Simulation summary

r2SCAN+D3(BJ)-ATM gives Y$_{3}$As$_{2}$Bi (space group P-3m1) (-0.8% biaxial strain parallel to (0001)) a theoretical band gap of 0.00 eV.
DFT-HSE06 predicts that ScSnTe (scandium tin telluride) (space group P4/nmm) (at a pressure of 4 GPa) has a lowest optical phonon at the zone centre (negative if imaginary) of 17.48 cm⁻¹.